First-principles data

| Crystal | Space group | System | Method | Result |
|---|---|---|---|---|
| ordered Ga0.5Al0.5N | P3m1, #156 | - | GGA-PBE | cell volume per atom 11.2 Å^3/atom |
| WC-type niobium mononitride | - | V_Nb^{0}, -0.5% biaxial strain in the (0001) plane, 36-atom supercell | r²SCAN | density of states within about 0.4 eV of the Fermi energy 0.177 states/eV per atom |